First-principles data

Crystal	Space group	Case	Theory	net magnetization [μB/atom]
Zr5MnSb2	I4/mcm	(100) slab, 11.0 Å thick layer	GGA-PBEsol	0.1